First-principles data

Compound & System & Theory & Remark & XPS chemical shift of Hf 4f7/2 from the substrate component [eV] \\
\hline
HfO$_{2}$($\bar{1}$11) (monoclinic, fluorinated, F coverage 18.3 nm⁻²) & Hf atom (bonded to 4 N, and to 2 F of the surface) of intact adsorbed Hf(NMe2)4, coverage 0.76 × 10¹⁴ cm⁻² & PBEsol ΔSCF on r²SCAN+rVV10 geometries & its lab check passed, but had no case like this; the surface is metastable, as it has a lower form; a bond of the surface opens; less sure for a transition metal in a compound & -0.61 \\